Task: estimate the r2SCAN result for TiGeSi$_2$O$_8$ (Immm, No. 71) (biaxially strained by -0.8% in the (001) plane).
Answer: total (electronic + ionic) dielectric constant 19.4

Task: estimate the PBEsol result for Cs2SnCl4Br2 (C2/m).
Answer: total (electronic + ionic) dielectric constant 7.0